{"formula": "diamond (carbon)", "case": "sulfur on a lattice site next to sulfur on a lattice site, charge +1, spin 1/2, about C2h symmetry, nucleus: C with 3 C at 1.47 to 1.55 Å and 1 S at 1.67 Å, 1.67 Å from the atom with the most spin, mean of 2 alike", "xc": "PBEsol on HSE06 geometries", "¹³C Fermi contact term a [MHz]": -3.55, "¹³C anisotropic hyperfine parameter b (A∥ = a + 2b) [MHz]": -0.85, "N↑ − N↓ in the atom's Voronoi cell [electrons]": 0.006}
{"formula": "4H-SiC", "sg": "P63mc", "case": "Al on Si's site next to Mg on Si's site, 4H polytype, charge 0, spin 3/2, on the hexagonal site of Si and the quasi-cubic site of Si, about Cs symmetry, nucleus: C with 3 Si at 1.86 Å and 1 Mg at 2.13 Å, 3.42 Å from the atom with the most spin, mean of 2 alike", "xc": "PBEsol on HSE06 geometries", "¹³C Fermi contact term a [MHz]": 7.44, "¹³C anisotropic hyperfine parameter b (A∥ = a + 2b) [MHz]": 9.60, "N↑ − N↓ in the atom's Voronoi cell [electrons]": 0.329}